{"formula": "B substituting for Si at the Σ3 (112)[1-10] symmetric tilt grain boundary in diamond-cubic Si", "case": "charge -1, one solute atom per 1.45 nm²", "xc": "DD-PBE0", "remark": "not checked against measurements; no finite-size charge correction; its zero is rough, as the thin grains aren't like the bulk", "segregation energy from a substitutional site in bulk Si (negative if bound) (most stable site) [eV]": -0.26}